Computed values

Task: estimate the hybrid DFT (HSE06) result for C14H15FN2O2S (space group P-1).
Answer: calculated band gap Eg 3.9 eV